Calculated properties

Formula & Space group & Method & Result \\
\hline
rhodium vanadate & Pnc2 & DFT-r2SCAN & E_hull 12 meV per atom; E_coh 5.42 eV per atom; crystal density 6.01 g/cc \\
Ti2MnCoPt2Al2 & P-4m2 & DFT-r2SCAN & EFG Vzz (Al) -0.37 ×10²¹ V/m²; aluminum electric field gradient (EFG) asymmetry parameter 0.66; magnitude of the Al quadrupole coupling constant 1.32 MHz; highest Al NQR frequency 0.371 MHz \\